DFT results

| compound | symmetry | case | method | B0 [GPa] | experimental value |
|---|---|---|---|---|---|
| LaYSc2Au4Ga4 | C2/m | - | PET-MAD-S 1.6 (machine-learned potential) | 87 | - |
| Ta2AlB | P6_3/mmc | - | PBEsol | 181 | - |
| CsNa2LaBr6 | R3 | - | PET-OMat-S (machine-learned potential) | 11 | - |
| CaSF | C2/m | - | HSEsol+SOC | 68 | - |
| SrAl2S2Se2 | Cccm | - | PBEsol | 37 | - |
| BaHOI | P6_3mc | - | PBEsol | 28 | - |
| RbScO2 | P4/nmm | - | PBEsol | 64 | - |
| NbCo2B2 | I4/mmm | - | PET-OMat-S (machine-learned potential) | 270 | - |
| ordered P2Se0.5S0.5 | P-1 | - | PET-MAD-S 1.6+D3(BJ) (machine-learned potential) | 29 | - |
| ordered GaTe0.5Se0.5 | Pm | - | LDA | 29 | - |
| Pt2AgB | R3m | - | PET-OMat-S (machine-learned potential) | 139 | - |
| Cu2GeS3 (copper germanium sulphide) | Cmc2_1 | - | PET-MAD-S 1.6 (machine-learned potential) | 78 | - |
| IrZnGa | P-62m | - | PET-OMat-S (machine-learned potential) | 149 | - |
| HfNbV2C4 | P2/m | - | PBEsol | 298 | - |
| Cu3Ni3Sn2 | Fmmm | - | PBEsol | 163 | - |
| Mg3CdPt4In4 | P-43m | - | PBEsol | 94 | - |
| Rb4PI | R-3m | - | PET-OMat-S (machine-learned potential) | 8 | - |
| ordered Mg0.25Cd0.75Se | P-43m | - | PBEsol | 51 | - |
| Cs2RbGaF6 | R-3 | - | SevenNet-0 (machine-learned potential) | 31 | - |
| SrInF6 | Fm-3m | - | HSE06 | 25 | - |
| Zn2SiGeSb4 | I-4 | - | PET-MAD-S 1.6 (machine-learned potential) | 52 | - |
| Ba10CaLa | I4/mmm | - | HSE06 | 8 | - |
| Au2In2Se3S | Pm | - | rVV10 | 25 | - |
| SrRhZnAl2 | I4mm | - | HSEsol | 72 | - |
| Cd4SSe2Te | P-4m2 | - | LDA | 57 | - |
| Fe5MoGe2 | P-4m2 | - | PBEsol | 204 | - |
| Na2BaSrAs2 | P-4m2 | - | PBEsol | 30 | - |
| LuZrTaO6 | P42nm | - | PBEsol | 205 | - |
| CuPtSb | F-43m | - | LDA | 146 | - |
| NaCl-type cadmium(II) selenide | - | at a pressure of 1 GPa | PBEsol | 76 | CdSe (6-coordinate, Fm-3m): bulk modulus 74 GPa (high-pressure phase) |
| LiScCuAl | F-43m | - | HSE06 | 81 | - |
| Ti5MoSi2 | P-4m2 | - | PBEsol | 158 | - |